Computed values

Formula; Space group; Case; Method; Remark; Result
cation-codoped polar orthorhombic Hf0.5Zr0.5O2 containing Y (6.25% of cation sites) and W (3.12% of cation sites); -; zero stress, single Zr15Hf14Y2WO64 SQS, single domain, axis 1 ∥ long axis, axis 3 ∥ P (fluorite reference); LDA; not checked against measurements; "elastic tensor component C44 88 GPa; elastic tensor component C55 93 GPa; elastic tensor component C66 131 GPa"
(111)-oriented bixbyite In2O3 with a bare surface; -; "C atom (bonded to H, N and C; one of 2 alike) of intact adsorbed pyridine, adsorbed at an areal density of 0.56/nm²"; r2SCAN on r2SCAN+rVV10 geometries; less sure, as electrons probably drifted into a level that the hole pulls down; "net Bader charge of the core-ionized carbon atom, core-hole charge included -0.72 e; adsorbate Bader electron gain in the core-hole state (overstates charge transfer) 0.21"
4H-silicon carbide; -; N substituting for C paired with O substituting for C, at two h-type C lattice sites, spin moment 0 μB in the +3 charge state and 1 μB in the +2 charge state; HSE; "the pair isn't bound at some charges; such barriers missed their lab check, and real ones can be far lower"; classical thermal barrier for hole capture from the 1D configuration-coordinate model, starting charge state +2 0.18 eV
the reactant complex of the gas-phase protolysis BBr3 + CH3CH2OH → BBr2OCH2CH3 + HBr; -; singlet; PW6B95-D3(BJ)//ωB97X-D3(BJ); not checked against measurements; enthalpy relative to the separated reactants at 298 K -56.0 kJ mol⁻¹
cubic yttria; Ia-3; F substituting for O paired with Ge substituting for Y, q = -2, 6-fold coordinated Y site, host Y–O bond lengths 2.25–2.33 Å; r²SCAN; such values missed their lab check; "O 1s binding energy shift relative to defect-free bulk in the initial-state approximation (single atom 2.9 Å from the defect centre) -0.09 eV; initial-state O 1s BE shift vs. pristine bulk (2-atom average, 3.1 Å from defect center, 3rd highest value of 3 site types there) -1.00 eV; initial-state ΔE_B(O 1s) w.r.t. perfect crystal (one atom at r = 3.1 Å from defect center, 2nd highest value of 3 site types at this r) -0.44 eV; oxygen 1s initial-state core-level shift (CLS) in binding energy with respect to the pristine crystal, for the one atom with the highest value among 3 inequivalent types 3.1 Å from the center of the defect -0.37 eV; O 1s binding energy shift relative to defect-free bulk in the initial-state approximation (single atom 3.2 Å from the defect centre) -0.08 eV; O 1s binding energy shift relative to defect-free bulk in the initial-state approximation (single atom 3.4 Å from the defect centre) -0.39 eV"
(101)-oriented alpha-cristobalite SiO2 with 4.9 Q3 Si-OH surface sites per nm²; -; band of the rock of CH3 bonded to O (6 modes per cell) at the reacting site before the step O-Hf(OMe)3* + H2S → O-Hf(OMe)2(SH)* + MeOH (earlier: Hf(OMe)4 monomer binds at O-H and loses OMe as MeOH), computational cell 1.6 nm² in area; GGA-PBEsol; "not checked against measurements; rough, from few k-points"; integrated IR absorption intensity per cell, summed over both in-plane polarisations 66 km/mol
bare Pt(111); -; "N atom (bonded to 2 C and Hf; one of 2 alike) of intact adsorbed Hf(NMe2)4, coverage 0.94 per nm²"; RPBE ΔSCF on r2SCAN+rVV10 geometries; its lab check passed, but had no case like this; N 1s core-level binding energy relative to E_F (calibrated against one experimental peak) 397.42 eV
Si–N bond cleavage by H3PO4 together with H3O⁺ in the silicon nitride cluster model Si(NHSiH3)F2-NHSiH3 in aqueous solution; -; 3 extra explicit H2O, [preassociated etchant] = 1 M, associative mechanism; ωB97M-V/SMD//B3LYP-D4; "this method missed its lab check; the vibrations don't confirm a saddle"; ΔE(TS2, Si–N cleavage) relative to separated reactants -43.7 kJ mol⁻¹
amorphous multicomponent oxide with In, Ga and Zn cations in a mole ratio of 1:2:1; -; "O atom (bonded to 1 In, 2 Ga and 1 Zn; 3.43 Å from the defect) at interstitial H (charge +1; as a hydroxyl; nearest metals Ga at 2.3 Å, In at 2.6 Å, Ga at 2.8 Å, Ga at 2.8 Å and Ga at 2.9 Å)"; r²SCAN; "such values missed their lab check; a learned potential made the glass"; "C_Q(¹⁷O) 2.19 MHz; asymmetry parameter of the nuclear quadrupole interaction 0.49"
amorphous InZnO_x (In/Zn = 1/5); -; "Zn atom (bonded to 4 O; 3.76 Å from the defect) at an O vacancy (charge 0; the missing O was bonded to 1 In and 3 Zn; nearest metals In at 2.1 Å, Zn at 2.2 Å, Zn at 2.5 Å, Zn at 2.7 Å and Zn at 3.1 Å)"; r²SCAN; "such values missed their lab check; a learned potential made the glass; it may ionize in a larger cell"; "⁶⁷Zn quadrupolar coupling constant C_Q -18.1 MHz; asymmetry parameter of the nuclear quadrupole interaction 0.73"
an α-In2Se3-type monolayer of AlGaSSe2 (Se-Al-S-Ga-Se from the bottom); -; the polar form is the one with its fourfold metal below, in the reversed form with its fourfold metal above, on the polar form's lattice; LDA; not checked against measurements; "valence band edge E_v relative to the vacuum above the top surface -4.803 eV; E_C − E_vac,top -3.574 eV"
amorphous multicomponent oxide with In, Ga and Zn cations in a mole ratio of 1:3:6; -; O atom (bonded to 1 Ga and 3 Zn at 1.91 to 2.07 Å), sample 5, generated by quenching, no defect introduced; HSE06 on r2SCAN geometries; "such values missed their lab check; a learned potential made the glass"; C_Q(¹⁷O) -2.04 MHz
zircon (ZrSiO4); -; Si-site vacancy, M_tot = 0 μ_B at q = -2, M_tot = 1 μ_B at q = -3, metastable state at q = -3; HISS + one-dimensional multiphonon theory with HSE06 coupling; "one charge is never the lowest (negative U); the repulsion is overstated; such values missed their lab check badly, and real capture can be far faster"; direct multiphonon-emission cross section for conduction-band electron capture at 300 K, q = -2 4.8e-22 cm²
bare Cu(110) surface; -; ordered monolayer of the carboxylic acid C11H5F17O2 (R-COOH → RCOO* + ½ H2, R = 1H,1H,2H,2H-perfluorodecyl), surface density 3.72 molecules per nm², 2 in each cell; r2SCAN+rVV10 on rev-vdW-DF2 geometries; "this kind of calculation missed its lab check; such changes were mostly too negative; a thicker slab binds a little more weakly"; work function change upon coating 1.41 eV
hafnon (hafnium silicate); -; P substituting for Si, net charge -1 e; r²SCAN; -; "Bader charge of one O atom 4.6 Å from the defect center -1.49 e; Bader charge of one O atom 6.0 Å from the defect center -1.50 e"
gas-phase ion-pair formation e⁻ + MgCp(NEt2) → Mg(NEt2)⁺ (rearranged) + Cp⁻ + e⁻; -; -; PBE0-D3(BJ)//ωB97X-D3(BJ); not checked against measurements; thermodynamic threshold (T = 0 K) 8.40 eV